Relaxed structures from a DFT study of an O vacancy near the interface of amorphous Al2O3 on ZnO(11-20)

They can include metastable forms and reference structures, such as a clean host or a free molecule. Learned potentials proposed many of the starting structures, and made any amorphous part.

A reaction's end (Al50H2O138Zn64), relaxed in r2SCAN:
254
Lattice="11.2082 0 0 0 10.4233 0 0 0 24.4161" pbc="T T T"
Zn 7.514 2.726 0.26
O 3.936 7.183 0.523
O 9.68 1.75 0.597
Zn 3.822 5.183 0.623
O 7.556 10.073 0.6
Zn 9.55 10.219 0.599
O 7.539 4.638 0.704
Zn 1.86 2.641 0.8
O 1.863 4.64 0.761
O 9.465 7.301 0.85
Zn 1.984 7.933 0.776
Zn 7.629 7.955 0.824
O 1.99 9.835 0.808
Zn 3.736 0.095 0.94
O 3.778 2.102 0.853
Zn 9.298 5.269 0.947
O 6.723 2.105 2.184
Zn 6.73 0.148 2.316
Zn 10.345 2.542 2.26
O 4.727 4.672 2.29
Zn 6.633 5.235 2.26
Zn 4.823 7.829 2.261
O 4.876 9.818 2.337
O 1.037 1.985 2.396
Zn 4.882 2.706 2.4
O 10.406 4.539 2.372
O 1.125 7.2 2.439
O 6.681 7.232 2.368
Zn 10.479 7.833 2.439
O 10.378 9.789 2.351
Zn 1.028 10.42 2.357
Zn 1.034 5.248 2.476
Zn 7.614 2.646 3.845
O 3.908 1.986 3.947
O 9.473 1.982 3.93
O 7.583 4.619 3.917
O 3.916 7.225 3.914
O 7.61 9.813 3.92
Zn 3.905 0.002 3.958
Zn 9.477 0.006 3.968
Zn 2.029 2.584 3.989
O 2.027 4.565 4.005
Zn 3.874 5.247 3.961
Zn 9.46 5.183 4.002
O 9.49 7.163 4.005
Zn 7.629 7.829 3.978
Zn 2.05 7.853 4.032
O 2.028 9.823 3.983
O 6.718 1.968 5.491
Zn 10.431 2.572 5.548
Zn 6.696 5.229 5.547
O 4.857 9.788 5.548
O 1.09 1.953 5.601
Zn 4.854 2.601 5.564
O 4.832 4.583 5.553
O 10.436 4.55 5.587
Zn 1.091 5.183 5.626
O 1.109 7.162 5.625
O 6.722 7.206 5.618
Zn 4.852 7.814 5.554
Zn 10.442 7.782 5.609
O 10.409 9.762 5.58
Zn 1.066 10.399 5.595
Zn 6.725 10.413 5.576
Zn 7.681 2.596 7.088
O 7.661 4.571 7.128
Zn 3.889 10.391 7.142
O 3.906 1.947 7.161
O 9.522 1.898 7.17
Zn 2.035 2.562 7.217
O 2.046 4.537 7.219
Zn 9.537 5.15 7.239
Zn 3.903 5.181 7.183
O 9.523 7.133 7.229
O 3.945 7.154 7.178
Zn 2.071 7.765 7.237
O 2.04 9.74 7.17
O 7.616 9.766 7.243
Zn 9.509 10.345 7.241
Zn 7.657 7.777 7.256
O 6.723 2.024 8.689
O 4.809 9.717 8.732
Zn 6.63 0.034 8.787
Zn 10.471 2.43 8.802
Zn 4.849 2.582 8.765
O 10.486 4.402 8.797
O 4.84 4.557 8.803
Zn 6.729 5.106 8.763
Zn 4.892 7.748 8.805
Zn 10.517 7.71 8.823
O 10.523 9.69 8.804
Zn 1.163 10.349 8.816
O 1.161 1.903 8.864
Zn 1.118 5.104 8.866
O 1.182 7.086 8.862
O 6.765 7.104 8.902
O 7.691 4.421 10.319
H 6.952 0.08 10.383
O 9.561 1.702 10.43
O 3.995 1.916 10.396
Zn 7.683 2.415 10.357
Zn 3.912 5.128 10.433
O 9.734 6.856 10.403
O 3.979 7.101 10.426
H 8.444 9.04 10.382
O 2.063 9.685 10.412
Zn 3.922 10.35 10.368
Zn 2.119 2.514 10.485
O 2.048 4.503 10.489
Zn 9.595 4.91 10.482
Zn 7.858 7.515 10.47
Zn 2.11 7.719 10.469
Zn 9.672 10.143 10.54
O 4.907 9.692 11.938
Zn 10.619 2.29 11.999
Zn 6.822 5.041 11.983
O 1.308 1.763 12.143
O 6.787 1.889 12.091
Zn 4.884 2.488 12.073
O 10.545 4.263 12.102
O 4.913 4.509 12.073
Zn 10.516 7.561 12.052
Zn 4.913 7.708 12.053
Zn 6.776 10.264 12.065
Zn 1.164 5.054 12.221
O 6.779 7.039 12.195
O 1.265 7.111 12.243
O 10.575 9.547 12.232
Zn 1.233 10.213 12.16
O 8.068 9.277 13.114
O 8.022 4.149 13.155
O 9.254 6.5 13.183
O 2.667 9.389 13.242
O 9.309 1.521 13.423
O 3.733 1.587 13.378
O 2.491 4.154 13.38
O 3.794 6.77 13.418
Al 7.775 2.468 13.462
Al 4.154 10.301 13.519
Al 4.028 5.01 13.584
Al 7.886 7.563 13.551
Al 2.313 7.728 13.598
Al 2.183 2.388 13.743
Al 9.679 4.808 13.65
Al 9.592 9.937 13.891
O 0.587 2.859 14.378
O 0.208 5.523 14.354
O 5.56 9.986 14.447
O 11.098 0.251 14.618
O 6.806 2.008 14.848
O 9.91 8.328 14.815
Al 10.404 1.938 14.857
O 4.921 4.212 14.862
O 9.522 3.688 15.088
Al 11.125 7.061 15.135
O 1.35 8.101 15.091
Al 1.276 4.332 15.324
O 7.507 7.33 15.301
Al 6.792 0.277 15.393
O 8.549 10.372 15.506
O 2.433 0.355 15.739
O 2.728 5.546 15.713
Al 0.993 9.845 15.715
O 2.517 2.986 15.802
Al 6.162 3.228 15.966
Al 3.782 4.155 16.266
O 6.868 4.867 16.259
O 4.963 7.72 16.328
Al 8.955 7.803 16.265
Al 6.299 6.538 16.411
O 10.128 1.81 16.619
O 10.286 6.658 16.633
Al 9.953 3.566 16.802
Al 3.162 1.512 16.87
O 4.66 2.69 16.948
O 0.347 4.363 16.894
Al 3.429 6.747 16.984
O 6.332 0.087 17.075
Al 9.439 0.176 17.09
O 11.086 9.727 17.212
O 7.283 2.766 17.373
O 4.539 5.379 17.474
Al 5.019 9.134 17.63
O 1.717 6.825 17.74
O 8.691 8.803 17.672
O 3.937 0.08 17.873
Al 7.42 4.599 17.927
Al 0.166 5.918 17.988
O 7.196 6.601 17.991
Al 7.018 1.276 18.238
O 9.189 4.452 18.162
O 2.141 1.616 18.445
O 3.87 7.901 18.413
O 8.666 0.739 18.629
O 2.767 4.172 18.883
Al 7.579 8.1 18.874
Al 11.101 9.043 18.87
Al 4.495 4.505 19.044
Al 1.312 3.067 19.112
O 10.671 7.321 19.13
O 6.133 9.112 19.15
Al 2.824 0.16 19.209
O 6.256 4.197 19.245
Al 2.353 7.669 19.157
O 1.627 9.261 19.318
O 10.854 2.403 19.371
O 0.38 4.771 19.423
Al 9.959 3.966 19.759
O 6.275 1.492 19.925
Al 9.673 1.275 20.09
O 10.381 9.962 20.204
O 8.633 2.791 20.32
Al 6.959 3.15 20.527
O 2.177 6.662 20.503
O 8.143 7.739 20.5
Al 5.717 10.271 20.451
Al 2.31 4.824 20.678
Al 9.79 6.971 20.651
O 3.912 10.32 20.669
O 4.18 4.745 20.793
O 1.756 3.055 20.885
O 9.461 5.244 20.922
O 6.865 4.395 21.818
O 11.024 7.64 21.778
O 6.638 9.667 21.841
O 1.375 0.18 22.041
O 10.133 1.193 21.981
Al 10.871 9.947 21.968
Al 5.273 5.097 22.113
O 5.447 6.859 22.15
Al 7.094 7.799 22.12
Al 1.639 1.987 22.219
Al 1.596 7.109 22.157
Al 3.131 10.129 22.349
O 1.82 5.286 22.376
Al 8.633 4.955 22.52
O 2.923 8.289 22.548
O 3.293 1.594 22.733
O 8.467 6.806 22.795
O 8.77 3.311 23.125
Al 10.11 2.283 23.382
Al 4.571 7.939 23.415
O 10.158 9.235 23.449
O 0.666 2.791 23.51
O 4.616 4.188 23.512
O 6.119 1.59 23.632
O 10.29 5.333 23.606
Al 10.217 7.373 23.561
O 4.511 9.826 23.581
Al 6.356 10.179 23.611
Al 4.549 2.412 23.678
Al 0.833 5.09 23.783
O 6.384 8.264 23.815
O 0.866 7.001 23.927

A reaction's end (Al50H2O138Zn64), relaxed in r2SCAN:
254
Lattice="11.2082 0 0 0 10.4233 0 0 0 24.4161" pbc="T T T"
Zn 7.513 2.716 0.265
O 3.932 7.177 0.52
O 9.676 1.746 0.599
Zn 3.821 5.177 0.623
O 7.553 10.067 0.599
Zn 9.546 10.213 0.596
O 7.536 4.621 0.723
Zn 1.856 2.636 0.804
O 1.86 4.636 0.765
O 9.462 7.293 0.847
Zn 1.98 7.928 0.778
Zn 7.625 7.944 0.819
O 1.986 9.828 0.819
Zn 3.733 0.088 0.936
O 3.774 2.096 0.854
Zn 9.295 5.26 0.941
O 6.716 2.095 2.203
Zn 6.723 0.14 2.312
Zn 10.336 2.538 2.265
O 4.718 4.665 2.295
Zn 6.627 5.223 2.272
Zn 4.816 7.822 2.258
O 4.869 9.812 2.34
O 1.03 1.983 2.401
Zn 4.876 2.699 2.403
O 10.398 4.535 2.377
O 1.117 7.196 2.441
O 6.673 7.222 2.361
Zn 10.472 7.829 2.435
O 10.372 9.785 2.352
Zn 1.022 10.418 2.362
Zn 1.026 5.243 2.477
O 9.468 1.977 3.94
Zn 7.604 2.632 3.869
O 7.575 4.605 3.932
O 3.905 7.221 3.911
O 7.599 9.809 3.92
Zn 9.466 0.001 3.963
O 3.9 1.98 3.953
Zn 2.022 2.586 3.993
O 2.014 4.566 4.014
Zn 3.863 5.244 3.963
Zn 9.447 5.182 4.001
O 9.477 7.164 4.001
Zn 7.612 7.822 3.973
Zn 2.041 7.852 4.033
O 2.022 9.822 3.99
Zn 3.899 10.419 3.96
O 6.707 1.966 5.527
O 1.086 1.963 5.612
Zn 4.838 2.595 5.572
Zn 10.425 2.588 5.55
O 4.809 4.576 5.561
O 10.424 4.565 5.595
Zn 1.082 5.19 5.635
Zn 6.681 5.197 5.563
O 1.102 7.17 5.631
O 6.692 7.174 5.594
Zn 4.83 7.807 5.558
Zn 10.435 7.775 5.6
O 4.83 9.782 5.565
O 10.425 9.762 5.571
Zn 1.083 10.411 5.604
Zn 6.701 10.405 5.576
O 9.532 1.947 7.189
O 3.902 1.951 7.178
Zn 2.033 2.57 7.23
Zn 7.631 2.563 7.155
O 2.026 4.547 7.236
O 7.631 4.541 7.162
Zn 3.89 5.179 7.194
Zn 9.505 5.152 7.239
O 9.511 7.137 7.218
O 3.907 7.157 7.181
Zn 7.64 7.766 7.208
O 7.615 9.736 7.191
O 2.024 9.759 7.206
Zn 9.527 10.345 7.194
Zn 3.89 10.398 7.173
Zn 2.038 7.781 7.254
H 8.587 1.016 8.75
O 6.697 1.899 8.795
Zn 10.485 2.543 8.833
Zn 4.862 2.576 8.781
O 4.844 4.556 8.804
Zn 6.715 5.188 8.78
Zn 4.849 7.748 8.805
Zn 10.472 7.729 8.825
O 4.816 9.727 8.771
Zn 1.122 10.378 8.84
O 1.147 1.936 8.879
O 10.449 4.519 8.853
Zn 1.117 5.129 8.886
O 1.131 7.112 8.883
O 6.739 7.163 8.873
O 10.476 9.704 8.874
Zn 6.675 10.281 8.894
H 8.582 0.326 9.03
O 7.679 4.481 10.312
O 3.98 1.922 10.396
Zn 7.736 2.526 10.371
Zn 3.92 5.132 10.442
O 3.949 7.113 10.431
O 9.498 7.126 10.423
Zn 7.699 8.006 10.397
O 2.046 9.708 10.418
Zn 3.898 10.363 10.398
O 9.636 1.843 10.509
Zn 2.119 2.538 10.509
O 2.047 4.527 10.502
Zn 9.525 5.123 10.505
Zn 2.084 7.742 10.48
Zn 9.71 10.268 10.627
Zn 6.97 10.104 11.677
O 5.011 9.744 11.909
O 6.828 1.741 11.979
Zn 4.928 2.452 12.049
Zn 6.837 5.11 11.992
Zn 10.687 2.404 12.064
O 10.529 4.374 12.075
O 4.936 4.48 12.056
Zn 10.456 7.577 12.092
Zn 4.893 7.749 12.056
O 1.341 1.77 12.168
Zn 1.169 5.092 12.244
O 6.723 7.067 12.229
O 1.22 7.155 12.244
O 10.556 9.569 12.236
Zn 1.239 10.23 12.187
O 8.011 4.073 13.097
O 8.053 9.289 13.148
O 9.191 6.493 13.194
O 2.729 9.388 13.187
O 9.32 1.514 13.424
O 3.776 1.592 13.379
Al 7.753 2.382 13.382
O 2.493 4.157 13.377
O 3.769 6.755 13.384
Al 4.222 10.307 13.489
Al 9.638 4.812 13.643
Al 4.039 5 13.551
Al 7.833 7.58 13.558
Al 2.318 7.748 13.584
Al 2.22 2.384 13.793
Al 9.578 9.947 13.91
O 0.577 2.874 14.349
O 0.215 5.547 14.345
O 5.491 9.909 14.549
O 11.095 0.258 14.616
O 6.781 1.971 14.789
O 4.928 4.215 14.84
O 9.936 8.33 14.814
Al 10.4 1.949 14.85
O 9.52 3.713 15.083
Al 11.153 7.073 15.148
O 1.372 8.127 15.083
Al 1.277 4.35 15.303
O 7.514 7.341 15.319
Al 6.778 0.24 15.375
O 8.547 10.365 15.517
O 2.408 0.392 15.709
O 2.729 5.547 15.716
Al 0.987 9.859 15.717
O 2.522 2.987 15.757
Al 6.17 3.211 15.922
Al 3.791 4.154 16.242
O 6.869 4.857 16.24
O 4.965 7.693 16.332
Al 8.971 7.811 16.262
Al 6.309 6.53 16.411
O 10.128 1.82 16.61
O 10.301 6.664 16.636
Al 9.96 3.579 16.79
Al 3.171 1.506 16.852
O 4.659 2.678 16.912
O 0.356 4.366 16.881
Al 3.437 6.737 16.986
O 6.341 0.076 17.075
Al 9.442 0.186 17.091
O 11.087 9.734 17.213
O 7.28 2.75 17.338
O 4.539 5.36 17.471
Al 5.024 9.127 17.607
O 1.721 6.823 17.737
O 8.702 8.792 17.682
O 3.927 0.065 17.842
Al 7.414 4.578 17.909
Al 0.175 5.916 17.985
O 7.193 6.579 17.996
Al 7.02 1.269 18.224
O 9.183 4.438 18.155
O 2.151 1.617 18.432
O 3.872 7.899 18.412
O 8.67 0.742 18.626
O 2.767 4.167 18.889
Al 7.578 8.083 18.87
Al 11.096 9.04 18.868
Al 4.495 4.497 19.041
Al 1.315 3.06 19.112
O 10.679 7.316 19.131
O 6.133 9.098 19.142
Al 2.828 0.153 19.19
O 6.255 4.171 19.231
Al 2.355 7.666 19.154
O 1.625 9.26 19.313
O 10.858 2.393 19.374
O 0.377 4.762 19.413
Al 9.959 3.958 19.75
O 6.279 1.481 19.914
Al 9.674 1.269 20.091
O 10.379 9.956 20.207
O 8.634 2.784 20.32
Al 5.72 10.259 20.438
Al 6.959 3.139 20.52
O 2.175 6.656 20.5
O 8.143 7.73 20.5
Al 9.792 6.964 20.646
Al 2.317 4.818 20.679
O 3.912 10.316 20.656
O 4.185 4.738 20.791
O 1.755 3.052 20.887
O 9.464 5.236 20.916
O 6.866 4.386 21.811
O 11.022 7.629 21.78
O 6.634 9.66 21.836
O 1.374 0.175 22.044
O 10.132 1.189 21.985
Al 10.87 9.944 21.969
Al 5.275 5.089 22.112
O 5.447 6.851 22.149
Al 7.093 7.791 22.115
Al 1.639 1.982 22.22
Al 1.596 7.103 22.154
Al 3.134 10.125 22.338
O 1.825 5.281 22.378
Al 8.633 4.947 22.51
O 2.923 8.285 22.542
O 3.295 1.589 22.729
O 8.462 6.794 22.796
O 8.769 3.309 23.13
Al 10.109 2.28 23.384
Al 4.569 7.933 23.411
O 10.157 9.228 23.449
O 0.667 2.786 23.513
O 4.619 4.182 23.514
O 6.118 1.584 23.638
O 10.292 5.327 23.605
Al 10.216 7.365 23.559
O 4.508 9.821 23.578
Al 6.354 10.172 23.608
Al 4.548 2.406 23.679
Al 0.835 5.085 23.782
O 6.382 8.259 23.811
O 0.867 6.995 23.927

A reaction's end (Al50H2O138Zn64), relaxed in r2SCAN:
254
Lattice="11.2082 0 0 0 10.4233 0 0 0 24.4161" pbc="T T T"
Zn 7.517 2.72 0.262
O 3.937 7.179 0.525
O 9.684 1.749 0.602
Zn 3.825 5.179 0.625
O 7.562 10.07 0.594
Zn 9.556 10.217 0.602
O 7.541 4.633 0.703
Zn 1.863 2.635 0.802
O 1.865 4.635 0.765
Zn 1.986 7.931 0.779
Zn 7.635 7.95 0.817
O 1.995 9.832 0.819
Zn 3.742 0.089 0.944
O 3.782 2.097 0.856
Zn 9.301 5.263 0.948
O 9.47 7.296 0.852
O 6.729 2.103 2.191
Zn 6.738 0.147 2.309
Zn 10.35 2.541 2.266
O 4.729 4.669 2.293
Zn 6.636 5.23 2.258
Zn 4.826 7.828 2.263
O 4.883 9.818 2.345
O 1.043 1.986 2.404
Zn 4.887 2.703 2.401
O 10.409 4.539 2.376
O 1.13 7.2 2.445
O 6.683 7.227 2.357
Zn 10.485 7.834 2.438
O 10.387 9.79 2.355
Zn 1.036 10.421 2.368
Zn 1.037 5.248 2.479
O 9.483 1.984 3.942
Zn 7.622 2.642 3.855
O 7.589 4.614 3.914
O 3.917 7.226 3.915
O 7.625 9.813 3.908
Zn 3.918 0.003 3.972
Zn 9.492 0.007 3.976
O 3.917 1.988 3.954
Zn 2.039 2.591 3.992
O 2.029 4.572 4.013
Zn 3.877 5.249 3.964
Zn 9.463 5.188 4.003
O 9.496 7.17 4.007
Zn 7.632 7.828 3.962
Zn 2.055 7.859 4.037
O 2.041 9.829 3.994
O 6.726 1.965 5.507
Zn 6.696 5.215 5.544
O 1.108 1.969 5.611
Zn 4.862 2.606 5.571
Zn 10.445 2.583 5.553
O 4.825 4.588 5.564
O 10.442 4.562 5.59
Zn 1.095 5.2 5.632
O 1.117 7.179 5.636
O 6.708 7.191 5.581
Zn 4.843 7.809 5.565
Zn 10.453 7.804 5.604
O 4.862 9.785 5.569
O 10.446 9.785 5.587
Zn 1.108 10.416 5.615
Zn 6.729 10.408 5.56
Zn 7.684 2.562 7.117
O 7.667 4.532 7.114
O 3.929 1.945 7.17
O 9.55 1.934 7.197
Zn 2.067 2.583 7.219
O 2.042 4.562 7.233
Zn 3.904 5.204 7.195
Zn 9.522 5.179 7.222
O 3.921 7.182 7.198
O 9.528 7.157 7.215
Zn 7.657 7.769 7.202
O 2.071 9.767 7.21
O 7.668 9.754 7.182
Zn 3.942 10.39 7.194
Zn 9.542 10.378 7.239
Zn 2.046 7.789 7.265
Zn 6.711 5.083 8.729
O 6.753 1.971 8.758
Zn 4.878 2.559 8.778
Zn 10.51 2.569 8.793
O 4.826 4.532 8.801
O 10.458 4.545 8.835
O 6.731 7.045 8.776
Zn 4.904 7.779 8.813
Zn 10.446 7.753 8.843
O 4.943 9.767 8.783
Zn 1.136 10.391 8.824
Zn 6.804 10.414 8.816
O 1.17 1.947 8.858
Zn 1.123 5.149 8.876
O 1.111 7.132 8.887
O 10.488 9.732 8.852
H 8.027 10.411 10.061
O 7.654 4.48 10.328
O 3.984 1.913 10.388
Zn 7.76 2.493 10.364
Zn 3.919 5.139 10.43
O 3.961 7.121 10.421
O 9.454 7.089 10.421
O 2.052 9.707 10.401
Zn 3.908 10.353 10.367
O 9.664 1.941 10.455
Zn 2.125 2.547 10.488
O 2.043 4.538 10.497
Zn 9.528 5.063 10.501
Zn 7.564 7.54 10.506
Zn 2.089 7.743 10.474
Zn 9.646 10.368 10.522
H 6.662 8.857 10.685
O 6.801 1.718 11.995
Zn 10.684 2.402 12.049
Zn 6.778 4.995 12.035
O 4.84 9.746 11.976
Zn 6.767 10.086 11.999
O 1.336 1.779 12.147
Zn 4.892 2.425 12.062
O 4.875 4.448 12.065
O 10.533 4.368 12.077
Zn 10.411 7.607 12.072
Zn 4.876 7.743 12.072
Zn 1.192 10.233 12.14
Zn 1.159 5.105 12.228
O 1.177 7.164 12.23
O 10.5 9.604 12.159
O 6.635 6.913 12.402
O 8.03 4.035 13.096
O 8.065 9.206 13.121
O 9.193 6.47 13.196
O 2.613 9.409 13.243
O 9.305 1.483 13.415
O 3.741 1.607 13.414
Al 7.746 2.359 13.389
O 2.455 4.169 13.398
O 3.712 6.758 13.382
Al 9.648 4.793 13.646
Al 4.006 5.006 13.566
Al 7.822 7.51 13.604
Al 2.26 7.745 13.58
Al 4.107 10.312 13.566
Al 2.185 2.396 13.767
Al 9.57 9.93 13.881
O 0.556 2.856 14.35
O 0.198 5.529 14.353
O 5.507 9.94 14.491
O 11.087 0.235 14.604
Al 10.383 1.926 14.847
O 6.775 1.972 14.801
O 4.912 4.218 14.845
O 9.917 8.316 14.807
O 9.51 3.691 15.087
Al 11.125 7.053 15.15
O 1.346 8.095 15.104
Al 1.267 4.338 15.305
Al 6.763 0.247 15.393
O 7.504 7.328 15.358
O 8.529 10.349 15.505
O 2.428 0.349 15.718
O 2.718 5.535 15.726
Al 0.984 9.838 15.706
O 2.501 2.974 15.771
Al 6.159 3.212 15.93
Al 3.775 4.143 16.249
O 6.862 4.851 16.249
O 4.952 7.7 16.336
Al 8.963 7.811 16.273
Al 6.284 6.517 16.438
O 10.118 1.8 16.607
O 10.284 6.656 16.644
Al 9.953 3.561 16.793
Al 3.159 1.497 16.857
O 4.65 2.669 16.91
O 0.345 4.357 16.884
Al 3.421 6.732 16.987
O 6.325 0.07 17.082
Al 9.429 0.171 17.087
O 11.076 9.722 17.206
O 7.27 2.741 17.343
O 4.542 5.362 17.468
Al 5.011 9.117 17.629
O 1.711 6.817 17.743
O 8.691 8.79 17.69
O 3.923 0.062 17.86
Al 7.41 4.569 17.917
Al 0.165 5.909 17.988
O 7.175 6.569 18.019
Al 7.011 1.264 18.233
O 9.178 4.428 18.158
O 2.141 1.612 18.434
O 3.864 7.886 18.421
O 8.663 0.737 18.625
O 2.766 4.166 18.885
Al 7.57 8.076 18.881
Al 11.089 9.036 18.866
Al 4.493 4.502 19.044
Al 1.31 3.06 19.111
O 10.671 7.312 19.135
Al 2.818 0.152 19.202
O 6.248 4.162 19.236
Al 2.344 7.662 19.159
O 6.126 9.094 19.152
O 1.618 9.257 19.313
O 10.853 2.391 19.372
O 0.373 4.758 19.416
Al 9.954 3.954 19.755
O 6.273 1.477 19.922
Al 9.671 1.265 20.09
O 10.375 9.954 20.206
O 8.63 2.779 20.321
Al 5.714 10.256 20.447
Al 6.955 3.134 20.528
O 2.17 6.654 20.505
O 8.142 7.729 20.507
Al 2.313 4.817 20.682
Al 9.79 6.961 20.654
O 3.907 10.313 20.664
O 4.181 4.743 20.793
O 1.755 3.049 20.885
O 9.461 5.233 20.922
O 6.864 4.385 21.814
O 11.022 7.63 21.783
O 6.635 9.66 21.84
O 1.375 0.173 22.041
O 10.134 1.187 21.983
Al 10.871 9.941 21.969
Al 5.274 5.091 22.114
Al 7.095 7.792 22.122
Al 1.64 1.98 22.219
O 5.448 6.851 22.154
Al 1.596 7.102 22.16
Al 3.132 10.123 22.347
O 1.824 5.279 22.381
Al 8.633 4.946 22.52
O 2.925 8.283 22.548
O 3.294 1.589 22.732
O 8.466 6.796 22.8
O 8.771 3.304 23.126
Al 10.113 2.277 23.384
Al 4.572 7.934 23.416
O 0.67 2.784 23.513
O 4.617 4.183 23.514
O 10.161 9.23 23.452
O 6.12 1.585 23.634
O 10.293 5.326 23.608
Al 10.22 7.367 23.563
O 4.511 9.822 23.581
Al 6.357 10.174 23.609
Al 4.55 2.406 23.679
Al 0.836 5.084 23.786
O 6.384 8.261 23.815
O 0.87 6.995 23.931
